Computed values

Crystal & Symmetry & Case & Theory & Remark & Surface energy [J/m2] \\
\hline
Cs2KMoF6 & Fm-3m & (331) surface & r2SCAN+U & may be polar & 0.5 \\